Calculated properties

With a search for other structures (r²SCAN, from learned potentials' guesses), we obtain for Ca3Ni5 (space group P63/mmc) an energy of the lowest-lying other polymorph found by crystal structure prediction with respect to the given structure of -8 meV per atom.

Calculations on Cs2EuO2 (cesium europium oxide) (space group Pbcn, #60) with r2SCAN yield a ρ of 5.62 g/cc, a decomposition energy (negative if stable) of 140 meV per atom and an E_coh per atom of 3.68 eV atom⁻¹.